[r²SCAN+rVV10] triclinic Bi2ZnF12 (space group P-1): average volume per atom = 13 Å³/atom